First-principles data

bare Cu(111), reaction [C8H17S]* + Hf(NMe2)4 → NMe2* + [C8H17S]Hf(NMe2)3 (Hf(NMe2)4 = tetrakis(dimethylamido)hafnium) at a full inhibitor layer of 1-octanethiol (bound by OctSH → C8H17S* + ½ H2; 6.1 per nm²), 1.48 nm² cell, gas at 10 Pa by transition-state theory on rev-vdW-DF2//r2SCAN+rVV10 (remark: not checked against measurements; a surface atom is drawn up, over an unknown barrier; an inhibitor lifts off the surface, over an unknown barrier; from a constrained structure, not a true saddle; with estimated vibrations) → decadic logarithm of the rate coefficient in s⁻¹ for reaction out of the adsorbed state at 250 °C -27.4